Computed values

We ran DD-PBE0 on HSE06 geometries on Pd incorporated on the In sublattice in bixbyite In2O3 (Ia-3) (charge 0, spin 1/2, on the In site with 6 O at a mean 2.18 Å, about Ci symmetry, nucleus: O with 3 In at 2.11 to 2.18 Å and 1 Pd at 2.27 Å, 2.27 Å from the atom with the most spin, mean of 2 alike) and found that its ¹⁷O A_iso is -75.9 MHz, its anisotropic part b of the ¹⁷O hyperfine interaction (A∥ = a_iso + 2b) is -21.7 MHz, its CQ(¹⁷O) is 1.51 MHz and its integrated spin magnetization in the atom's Voronoi volume is 0.136 electrons. When a defect pair of La incorporated on the Hf sublattice and Ta incorporated on the Hf sublattice in ordered Hf0.5Zr0.5O2 (Pc) (polar orthorhombic phase, Hf and Zr in alternate (001) planes, charge +1, spin 1/2, about C1 symmetry, nucleus: O with 1 O at 2.08 Å, 1 Hf at 2.10 Å, 1 Zr at 2.10 Å and 1 La at 2.32 Å, with the most spin) is calculated with DD-PBE0 on HSE06 geometries (remark: a lower, rearranged state exists), the ¹⁷O A_iso is -54.6 MHz, the anisotropic part b of the ¹⁷O hyperfine interaction (A∥ = a_iso + 2b) is -84.3 MHz, the CQ(¹⁷O) is -8.70 MHz and the integrated spin magnetization in the atom's Voronoi volume is 0.513 electrons. We ran r2SCAN on HSE06 geometries on a defect pair of Lu incorporated on the Hf sublattice and S incorporated on the O sublattice in monoclinic HfO2 (P2_1/c) (charge 0, spin 1/2, on the O site with 3 Hf at a mean 2.08 Å, about C1 symmetry, nucleus: O with 2 Hf at 2.02 to 2.08 Å and 1 Lu at 2.17 Å, 3.06 Å from the atom with the most spin) (remark: this charge is never the stable one; in a test radical the isotropic part was over 25% off the all-electron value) and found that its ¹⁷O A_iso is -7.19 MHz and its anisotropic part b of the ¹⁷O hyperfine interaction (A∥ = a_iso + 2b) is -3.38 MHz. When a defect pair of Y incorporated on the Zr sublattice and H in an interstitial position in m-ZrO2 (charge +1, spin 1/2, about C1 symmetry, nucleus: O with 3 Zr at 2.14 to 2.17 Å and 1 O at 2.31 Å, 2.31 Å from the atom with the most spin) is calculated with r2SCAN on HSE06 geometries (remark: a lower, rearranged state exists; in a test radical the isotropic part was over 25% off the all-electron value), the ¹⁷O A_iso is -74.4 MHz and the anisotropic part b of the ¹⁷O hyperfine interaction (A∥ = a_iso + 2b) is -65.8 MHz. We ran DD-PBE0 on HSE06 geometries on S on C's site next to interstitial O in 4H-SiC (P63mc) (4H polytype, charge +1, spin 1/2, on the quasi-cubic site of C, about C1 symmetry, nucleus: O with 3 Si at 1.67 to 1.78 Å, part of the defect, 2.1 Å from the atom with the most spin) (remark: this charge is never the stable one) and found that its ¹⁷O A_iso is -83.6 MHz, its anisotropic part b of the ¹⁷O hyperfine interaction (A∥ = a_iso + 2b) is -20.0 MHz, its CQ(¹⁷O) is 4.66 MHz and its integrated spin magnetization in the atom's Voronoi volume is 0.118 electrons. We ran PBEsol on HSE06 geometries on Al on Ti's site next to F on O's site in rutile TiO2 (P42/mnm) (charge -1, spin 1/2, about C1 symmetry, nucleus: O with 1 Al at 1.88 Å and 2 Ti at 1.89 to 1.98 Å, 1.98 Å from the atom with the most spin) and found that its ¹⁷O A_iso is 1.28 MHz, its anisotropic part b of the ¹⁷O hyperfine interaction (A∥ = a_iso + 2b) is 0.43 MHz, its CQ(¹⁷O) is 1.54 MHz and its integrated spin magnetization in the atom's Voronoi volume is -0.004 electrons. When Ge on Y's site in cubic Y2O3 (Ia-3) (charge 0, spin 1/2, on the Y site with 6 O at a mean 2.28 Å, about C3 symmetry, nucleus: O with 3 Y at 2.17 to 2.23 Å, 2.62 Å from the atom with the most spin, mean of 3 alike) is calculated with r2SCAN on HSE06 geometries (remark: this charge is never the stable one; in a test radical the isotropic part was over 25% off the all-electron value), the ¹⁷O A_iso is -41.7 MHz and the anisotropic part b of the ¹⁷O hyperfine interaction (A∥ = a_iso + 2b) is -8.85 MHz. When Au incorporated on the Al sublattice in α-Al2O3 (charge +1, spin 1/2, about C1 symmetry, nucleus: O with 3 Al at 1.87 to 2.02 Å and 1 Au at 1.98 Å, 1.98 Å from the atom with the most spin) is calculated with DD-PBE0 on HSE06 geometries, the ¹⁷O A_iso is -12.4 MHz, the anisotropic part b of the ¹⁷O hyperfine interaction (A∥ = a_iso + 2b) is -5.73 MHz, the CQ(¹⁷O) is -7.81 MHz and the integrated spin magnetization in the atom's Voronoi volume is 0.027 electrons.